We ran DFT-r2SCAN on IrO6W (space group No. 14) and found that its density is 7.66 g/cm³, its formation energy with respect to competing phases is 113 meV per atom, its atomization energy per atom is 5.42 eV atom⁻¹ and its total density of states (TDOS) at E_F is 0.15 per eV per atom.
When the AlFe2Tm (0 0 1) surface (space group No. 51) is calculated with DFT-r2SCAN (remark: on (001), next to Al and Tm), the H2O dissociated-state energy with the fragments next to each other (r2SCAN meta-GGA) is -2.68 eV.